monoclinic hafnium(IV) oxide, Ba on the Hf site complexed with a missing O atom (Ba_Hf–V_O), charge -1, spin 1/2, on the O site with 3 Hf at a mean 2.08 Å, about C1 symmetry, nucleus: Hf with 7 O at 2.03 to 2.26 Å, 3.5 Å from the atom with the most spin by DD-PBE0 on HSE06 geometries → Voronoi atomic spin population ρ 0.007 electrons